DFT results

Crystal	Space group	System	Method	Remark	Result
La-doped Σ9 (114)[1-10] symmetric tilt grain boundary in bcc Mo	-	substituting on the most open Mo site, one solute atom per 0.84 nm²	DFT-r2SCAN	this method missed its lab check	impurity segregation energy with respect to the substitutional position in bulk Mo (negative = attractive) -3.15 eV
alpha-Al2O3	R-3c	C on Al's site, net spin 1 μB at charge +2 and 0 μB at charge +1	DD-r2SCAN + one-dimensional multiphonon theory with HSE06 coupling	from an extrapolated curve; such values missed their lab check badly, and real capture can be far faster	hole capture cross section by direct multiphonon emission at room temperature for the defect in charge state +1 4.7e-18 cm²
amorphous HfO2 with 6.7 F per nm²	-	surface Hf atom (bonded to 4 O and 2 F, and to O of the adsorbate; 3.3 Å below the adsorbate-free surface's top heavy atom) beside intact adsorbed hexafluoroacetylacetone (enol), coverage 0.84 per nm²	r2SCAN on r2SCAN+rVV10 geometries	one small patch, and a learned potential made the glass; the surface is metastable, as it has a lower form; a bond of the surface opens	ground-state q_Bader(Hf) 2.67 e; Bader charge of Hf with the core hole (hole charge included) 2.82 e
Al(CH3)2Cl(ads) → Al(CH3)2(ads) + Cl(ads) on Al3Ta(110) (Al termination, F precoverage 15.1 nm⁻²)	-	1.4 nm² cell	rev-vdW-DF2	this method missed its lab check on clean surfaces' barriers; the layer has a lower arrangement that the search missed; the surface itself rearranges; counts from the reactant's rearranged layer; the search may have missed a lower arrangement of the layer; may include a further rebuilding of the surface; it binds differently on the clean surface; the clean surface's value is doubtful	ΔE_a,app (covered − clean), with gas-phase reference states -0.84 eV
(V_O + H) near the interface of amorphous SiO2 with overlying orthorhombic Hf0.5Zr0.5O2(100)	-	1.9 Å into the amorphous SiO2 from interface 1	HISS	one site in one model; one charge is only metastable; the passivant doesn't stay bonded at the defect; the same calculation in HSE06 missed its lab check	thermodynamic transition level (+1/0) with respect to the valence band maximum of orthorhombic Hf0.5Zr0.5O2 6.45 eV
clean (10-10) facet of AlN	-	ordered monolayer of the carboxylic acid C7HF5O2 (R-COOH → RCOO* + H*, R = pentafluorophenyl, H* on a surface anion), 2.59 molecules per nm², 2 per cell	BEEF-vdW on rev-vdW-DF2 geometries	this kind of calculation missed its lab check; such changes were mostly too negative	work function shift ΔΦ on coating (vacuum-level step, excluding band bending) -0.65 eV
ferroelectric o-phase (Pca21) ZrO2 (001) layer between two grounded Ti-terminated TiN (111) contacts	-	8 cation planes thick, rock-salt TiN strained to fit the film, abrupt single-domain model, polarization counted from cubic fluorite, with 1/2 O added for each outermost cation at its top interface, polarized toward the top interface	PBEsol with a finer k-mesh on r2SCAN+rVV10 geometries	the same calculation in HSE06 missed its lab check	E_C − E_F at the interface that the polarisation points away from 0.76 eV; n-type Schottky barrier with polarisation pointing towards the interface 0.31 eV; depth of the valence-band maximum below the electrode Fermi level (P away from the interface) 3.08 eV; hole barrier height for polarization directed toward the interface 3.54 eV
reaction of F⁻ with SiF3-C2H5 in water that breaks the Si-C bond (cluster model of an as-made or post-plasma low-k film)	-	3 further explicit waters, etchant at 1 mol/L, associative path	r2SCAN-D4/SMD//B3LYP-D4	this method missed its lab check	activation free energy at 25 °C (largest rise from the reactants or any earlier minimum, on or off the pathway) 110.8 kJ/mol; log10(k_Eyring/s⁻¹) per bond at 25 °C with 1 mol/L etchant -6.6
amorphous oxide with a metal composition of In:Ga:Zn = 2:1:3	-	O atom (neighbours Ga at 1.90 Å (which has 4 O), Zn at 2.04 Å (4 O), Zn at 2.19 Å (4 O), In at 2.21 Å (5 O); 2.19 Å from the defect) at an O vacancy (charge 0; the missing O was bonded to 3 In and 1 Zn; nearest metals In at 2.2 Å, In at 2.3 Å, Zn at 2.4 Å, Zn at 3.2 Å and Zn at 3.2 Å), 1 eV broadening, energy scale calibrated to ZnO's measured peak	r2SCAN with a full core hole	not checked against measurements; a learned potential made the glass; it may ionize in a larger cell; includes a lasting rearrangement of the glass	O K-edge XAS peak cross-section (1st of 2 peaks) 1.20 Mb; cross section at the 2nd of 2 maxima in the O K-edge NEXAFS 0.40 Mb
an In vacancy near the interface of Al2O3 on In-terminated InP(001)	-	3.5 Å into the InP from interface 1, the upper cation-terminated (001) face of InP against Al2O3, at a site bonded to 4 P	DFT-HSE06	one site in one model; includes a wider rearrangement of the stack; this method missed its lab check	effective Hubbard correlation energy U of the defect at charge -2 -0.72 eV
sulfur-doped P6₃mc InN with 2.78% substitution on the nitrogen sublattice (8.9×10²⁰ dopant atoms/cm³)	-	periodic array of neutral dopants, at the undoped r2SCAN lattice, no spin-orbit coupling	HSE06 on r2SCAN geometries	not checked against measurements	E_F − E_CBM of the pure host at equal electron concentration with a homogeneous compensating background charge 1.596 eV
am-SiO2 with 4.1 F per nm² of surface	-	ligand transfer F* + SiHCl(CH3)2 → H* + SiFCl(CH3)2, which hands H to a top Si atom (originally bonded to 3 O and 1 F), 1.45 nm² cell	transition-state theory on RPBE//r2SCAN+rVV10	r2SCAN+rVV10 missed its lab check on barriers; one patch of a glass that a learned potential made; the surface is metastable, as it has a lower form	log10 of the reaction rate per free site (s⁻¹) from the gas at 1 Torr and 150 °C -23.7; log10 of the reaction rate per free site (s⁻¹) from the gas at 1 Torr and 250 °C -19.1; log10 of the reaction rate per free site (s⁻¹) from the gas at 1 Torr and 350 °C -15.9
uncovered (0001) face of ruthenium	-	band of the C-N stretch of NH bonded to C and Ru (mixed with the bend of CH bonded to two C and Ru; one mode per cell) at the reacting site after the step aniline → NHPh* + H* (aniline dissociates at a bond to H), 1.0 nm² cell	rev-vdW-DF2	not checked against measurements; the product may have lower forms	IR band intensity per simulation cell (electric field along the surface normal) 1.2 km/mol
In-doped Si3Ge (P-4m2, 0.521% of Si sites substituted, 1.9×10²⁰ cm⁻³)	-	ordered alloy, periodic array of neutral dopants, site beside 2 Si and 2 Ge, at the undoped r2SCAN lattice, site symmetry mm2, no spin-orbit coupling	DFT-r2SCAN	the same calculation in HSE06 missed its lab check; another form is close in energy, and other methods may prefer it	Drude effective mass for an equal density of holes in the rigid bands of the undoped host 0.315 m_e; unscreened Drude plasma frequency of the pure host with equivalent rigid-band hole doping 0.908 eV
indium phosphide	-	indium-site rhenium (ReIn), net spin 2 μB at charge +2 and 1 μB at charge +1	DFT-r2SCAN	this method missed its lab check	E(+1/+2) - E_VBM 0.09 eV; E_CBM - E(+1/+2) 0.94 eV
Al2O3 on GaN(0001)	-	O vacancy with added 2 H (charge 0; 0.7 Å into the amorphous Al2O3 from the interface at the Ga face (0001) of GaN; nearest its centre are H at 0.9 Å, H at 1.4 Å and Ga at 1.6 Å) in a stack	PBEsol on HSE06 geometries	atoms' shifts narrowly missed their lab check; one small model of the interface; the glass has partly ordered	defect-induced initial-state N 1s CLS of a single atom at 2.9 Å from the centre of the defect -0.03 eV; defect-induced chemical shift of the oxygen 1s binding energy (initial state, one atom, lower-valued of 2 environments at 2.9 Å from the defect centre) -0.46 eV; defect-induced ΔE_B(O 1s) (initial state, one atom 2.9 Å from the defect center, higher of 2 distinct values there) 0.08 eV; defect-induced initial-state Ga 2p CLS of a single atom at 3.0 Å from the centre of the defect -0.13 eV; defect-induced initial-state Al 2p CLS of a single atom at 3.2 Å from the centre of the defect -0.17 eV; defect-induced initial-state N 1s CLS of a single atom at 3.2 Å from the centre of the defect -0.11 eV
amorphous oxide with a metal composition of In:Ga:Zn = 2:3:1	-	Ga atom (bonded to 4 O at 1.83 to 1.90 Å), defect-free, quenched sample 6	DFT-r2SCAN	such values missed their lab check; a learned potential made the glass; the sign means little, as η is near 1	nuclear quadrupole coupling constant C_Q of ⁷¹Ga 15.0 MHz; electric field gradient asymmetry parameter 0.99
the reaction HfBr4* + Si* → HfBr3* + SiBr* on Si-terminated HfSi(210) (axes b < c < a)	-	-	harmonic transition-state theory on optB88-vdW//rev-vdW-DF2	the same calculation in rev-vdW-DF2 missed its lab check on barriers	log10(k_f/s⁻¹) at 200 °C, per site at unit coverages -1.7; log10(k_f/s⁻¹) at 300 °C, per site at unit coverages 0.8; log10(k_f/s⁻¹) at 400 °C, per site at unit coverages 2.5; lg(k_rev/s⁻¹) at 300 °C, site-normalised, unit coverages 3.3
amorphous In-Zn oxide (In:Zn = 2:1)	-	Zn atom (bonded to 4 O and 1 H; to 4 O without the defect; 1.74 Å from the defect) at an O vacancy holding one H (charge -1; as H on metal; the missing O was bonded to 2 In and 1 Zn; nearest metals In at 1.4 Å, In at 2.0 Å, Zn at 3.1 Å, Zn at 3.2 Å and In at 3.7 Å)	DFT-r2SCAN	such values missed their lab check; a learned potential made the glass; metals trap two of the electrons, and in HSE06 such forms are almost never as stable as charge +1; includes a lasting rearrangement of the glass; the sign means little, as η is near 1	⁶⁷Zn NMR quadrupolar coupling parameter C_Q 14.1 MHz; electric field gradient asymmetry parameter 0.90
amorphous InGaZnO4 with 6.9 OH/nm²	-	band of the O-H stretch of hydrogen-bonded OH bonded to Ga and In (one mode per cell) at the reacting site after the step O-SiH2(NEt2)* + H2O → O-SiH2(OH)* + HNEt2 (earlier: SiH2(NEt2)2 binds at O-H and loses NEt2 as HNEt2), 1.2 nm² cell	r2SCAN+rVV10	not checked against measurements; one small patch, and a learned potential made the glass; the product may have lower forms	IR band intensity per simulation cell (electric field along the surface normal) 14 km/mol
amorphous In-Zn mixed oxide with a molar In-to-Zn ratio of 1:3	-	In atom (bonded to 5 O at 2.10 to 2.20 Å), defect-free, quenched sample 6	DFT-r2SCAN	such values missed their lab check, which had only other elements; a learned potential made the glass	indium-115 quadrupolar coupling C_Q -118 MHz; electric field gradient asymmetry parameter 0.56
protolytic elimination of HCl from SnCl4 + CH3CH2OH to form Sn(CH3CH2O)Cl3 in the gas phase	-	-	PBE0-D3(BJ)//ωB97X-D3(BJ)	-	heat of reaction ΔH at 298 K 50.9 kJ/mol
gallium nitride	-	vacancy-manganese pair (VN–MnGa), in its lowest form at each charge	DFT-r2SCAN	not checked against measurements	E(−1/0) - E_VBM 2.32 eV; d(E_T − E_V)/dp, 0/-1 level -9 meV/GPa; ∂(E_CBM − ε(0/-1))/∂P 45 meV/GPa
TiSi2	Cmcm	cleavage on the (011) plane, C49 structure, axes a < c < b, a corrugated cut whose sides interlock by 0.40 Å, with Si outermost on both sides	DFT-r2SCAN	this cut was chosen for its relaxed work, and a flat one may break fewer bonds	unrelaxed E_sep (opening δ = 0.15 Å) 0.135 J m-2; unrelaxed E_sep (opening δ = 0.3 Å) 0.469 J m-2; unrelaxed E_sep (opening δ = 0.45 Å) 0.920 J m-2; unrelaxed E_sep (opening δ = 0.6 Å) 1.420 J m-2; unrelaxed E_sep (opening δ = 0.8 Å) 2.064 J m-2; unrelaxed E_sep (opening δ = 1.05 Å) 2.648 J m-2
gaseous Ti(NHtBu)(OMe)3⁻	-	doublet, anion of: (tert-butylamido)trimethoxotitanium	ωB97X-D3(BJ)	-	zero-point energy correction 7.072 eV
bare (100) face of MgO	-	O atom (bonded to H and C, and to Mg of the surface; donating an H bond to O) of intact adsorbed hexafluoroacetylacetone (enol), coverage 0.71 per nm²	r2SCAN+rVV10	at best metastable, as a reacted form is lower; a bond of the surface opens	bond distance R(O–H) 1.07 angstrom; bond distance R(O–C) 1.39 angstrom; interatomic distance of the O-Mg bond (adsorbate to substrate) 2.08 angstrom; H···acceptor distance of the hydrogen bond donated to O 1.39 angstrom; vertical distance above the highest heavy atom of the adsorbate-free surface 2.1 angstrom
SiHCl2 adsorbed on Si-terminated Mo3Si(110) precovered with 14.8 F per nm²	-	1.35 nm² cell	rev-vdW-DF2	the surface itself rearranges; the layer rearranges into a higher form than its reference, and a lower one may exist; the layer has a lower arrangement that the search missed; may include a further rebuilding of the surface	minimum Si-Si bond length between adsorbate and surface 2.35 angstrom; smallest bond length between Cl of the adsorbate and Mo of the surface 2.62 angstrom; maximum Cl–Si bond distance in the adsorbate 2.18 angstrom; silicon–hydrogen bond length in the adsorbate 1.48 angstrom
a free-standing (001) film of 6 cation layers cut from monoclinic (P21/c) Hf0.5Zr0.5O2	-	Hf and Zr in alternate planes, 2×1 cell, bare, doped with 1 La for Hf and 1 F for O per 53 Å² cell, dopants in the middle layers	PBEsol on r2SCAN+rVV10 geometries	not checked against measurements	La dopant solution energy vs. hexagonal La2O3 and HF taken in and monoclinic HfO2 and H2O expelled -0.444 eV per La
complexation of aqueous [NbO(C2H4NO2)(OH)2(H2O)] by C2H5NO2 to form [NbO(C2H4NO2)(C2H5NO2)(OH)2] with loss of H2O	-	ligand, in any protonation state: glycinate	PBE0-D3(BJ)/SMD//B3LYP-D4 with no outer waters	not checked against measurements, and ωB97M-V/SMD's mean absolute error on binding constants is 9.3 log units	log10 equilibrium constant (25 °C) 1.5
cluster-model (Si10, H-capped, (100)-like) edge Si(OH)2-Si bond under oxidation by H2O2 with HF in aqueous solution	-	3 further explicit waters, etchant at 1 mol/L, its parts already together, multistep oxidation	PBE0-D3(BJ)/SMD//B3LYP-D4	this method missed its lab check	activation free energy at 25 °C (largest rise from the reactants or any earlier minimum) 71.7 kJ/mol; base-10 logarithm of the per-bond Eyring rate in s⁻¹ at 25 °C and a pre-associated etchant concentration of 1 mol L⁻¹ 0.2
silicon	-	selenium-gallium pair (SeSi–GaSi), in its lowest form at each charge	DFT-HSE06	-	V_rel (q = +1, E_F = VBM) 8.2 Å^3; ΔV_rel (q = +1, E_F = E_C) 5.4 Å^3; sensitivity of the defect formation energy to biaxial tensile strain in the (001) plane, charge state +1, electron chemical potential at the VBM -63 meV/%; first derivative of the defect formation energy with respect to tensile strain, [110] uniaxial stress, q = +1, Fermi level pinned at the top of the valence band -30 meV/%
zinc oxide	-	zinc-site lead (PbZn), in its lowest form at each charge	DFT-HSE06	not checked against measurements	Fermi level above E_V at which the stable charge state changes between +2 and +1, for a hydrostatic volume change of -1.5% 1.042 eV; Fermi level above E_V at which the stable charge state changes between +2 and +1, for a hydrostatic volume change of +1.5% 1.076 eV; (+2/+1) charge transition level above the VBM at -2% biaxial strain in the (001) plane 0.956 eV; (+2/+1) charge transition level above the VBM at +2% biaxial strain in the (001) plane 1.172 eV; (+2/+1) charge transition level above the VBM at -1% strain under uniaxial stress along [100] 1.026 eV; (+2/+1) charge transition level above the VBM at +1% strain under uniaxial stress along [100] 1.057 eV